Simulation summary

## fcc Al symmetric tilt Σ5 (310)/[001] GB with Ga solute, one solute atom per 1.01 nm²
r²SCAN results
remark: not checked against measurements
E(solute at its as-cleaved free-surface site) − E(solute on a substitutional site in bulk Al): -0.55 eV